Simulation summary

| formula | symmetry | method | reflectance at 450 nm [%] | reflectance at 550 nm [%] | reflectance at 633 nm [%] | reflectance at 650 nm [%] |
|---|---|---|---|---|---|---|
| La3Mg4In4 | Immm, no. 71 | DFT (r2SCAN) | 59 | 62 | 61 | 61 |